Calculated properties

Compound  Space group  Case  Method  Result
RuRh2 (0 0 1) surface  #139  17.0 Å film  r²SCAN  average DOS within approximately ±0.2 eV of the Fermi level 1.065 states/eV per atom
Ca2PdAu3In2  #156  barium dopant on a calcium site (14-fold site), 1 in 8  HSE12s  average DOS within approximately ±0.4 eV of the Fermi level 0.370 states/eV per atom
Sn2MnTe4  C2/m  (110) surface, 11.7 Å film  r²SCAN  work function Φ 4.81 eV
Ba2OsH6 (1 1 1) surface  #225  13.8 Å film  GGA-PBEsol  surface formation energy 0.42 J m-2
Ge7S2Se2Te3  #8  neutral copper interstitial, 56-atom cell  GGA-PBEsol  theoretical largest spacing between adjacent energy levels near the Fermi level 0.212 eV; theoretical energy of the lowest unoccupied state relative to the highest occupied state 0.000 eV
MnFe3Ni4  #10  neutral nickel vacancy (next to 4 Fe, 4 Mn and 4 Ni), 32-atom cell  r2SCAN+rVV10  average DOS within approximately ±0.4 eV of the Fermi level 0.596 states/eV per atom; spin polarization near E_F -51.19 %; total magnetic moment per cell 60.28 Bohr magnetons; largest on-site spin moment 3.676 Bohr magnetons
PtPd2Ag6  C2/m  (100) surface, 4.2 Å film  GGA-PBEsol  work function Φ 4.52 eV
Mg4In5Ga  P4/mmm  (110) surface, 9.1 Å film  N12  work function Φ 3.71 eV
MgCdZnSe3  P3m1  I substituting for Se (next to 1 Cd and 3 Mg), 1 in 12  HSE  theoretical largest spacing between adjacent energy levels near the Fermi level 1.753 eV; theoretical energy of the lowest unoccupied state relative to the highest occupied state 0.000 eV
RuIr3 (10-11) surface  #194  9.6 Å film  GGA-PBEsol  surface formation energy 3.17 J m-2
AlAsSiS  P3m1  sheet, 3 layers  HSE06+D3  energy of cleavage 0.25 J m-2
Sc8Bi3AsTe4  #166  iodine dopant on a tellurium site (site 1 of 2), 1 in 8  r²SCAN  average DOS within approximately ±0.4 eV of the Fermi level 0.531 states/eV per atom